Computed values

1. HfNi on amorphous ZrO2: r2SCAN (remark: a learned potential made the glass) Φ$_m$,vac (separated metal slab) 3.73 eV, unrelaxed interfacial separation energy per unit area 3.71 J m-2